DFT results

GGA-PBEsol gives the Al impurity on the (110) surface of molybdenum (Mo) (space group Im$\bar{3}$m) (unreconstructed vicinal (5 4 $\bar{1}$) surface, steps along [1$\bar{1}$1], terrace width 11.5 Å, one Al per 8.1 Å of step length, Al substituting for a surface-layer Mo atom at the foot of the step) a height h above the ideal (unrelaxed) step edge of -2.10 angstrom, a lateral offset from the unrelaxed step edge toward the lower terrace of 1.39 angstrom and a minimum Al-Mo distance of 2.72 angstrom.

r2SCAN+rVV10//rev-vdW-DF2 gives Al(N(CH$_{3}$)$_{3}$)(ads) → Al(ads) + N(CH$_{3}$)$_{3}$(ads) on Cu(111) (remark: the same calculation in rev-vdW-DF2 missed its lab check) a forward barrier E$_{a}$,fwd, referenced to the adsorbed reactant of 0.99 eV.

DD-PBE0 on HSE06 geometries predicts that a rhenium interstitial (Re$_\text{i}$) in diamond cubic silicon (space group Fd$\bar{3}$m) (charge -1, spin 1, about Td symmetry, nucleus: Si with 4 Si at 2.35 to 2.36 Å, 4.49 Å from the atom with the most spin, mean of 12 alike) (remark: sensitive to the k-mesh) has a Voronoi spin population of the atom of 0.012 electrons.

ωB97M-V/SMD//B3LYP-D4 gives the transition state in the aqueous cleavage of the P-O bond of [PH(O)(OH)-OPH(O)2]⁻ by water (3 further explicit waters, in pure water, direct path with no adduct; at this point: P-O forms, P-O breaks and H transfer) a P–O(leaving group) Wiberg bond index of 0.24, a charge of the central P in Knizia's intrinsic atomic orbital scheme of 1.90 e, an intrinsic atomic orbital (IAO) charge of the departing oxygen of -1.06 e and a Wiberg bond order (WBO) of the forming phosphorus–oxygen bond of 0.37.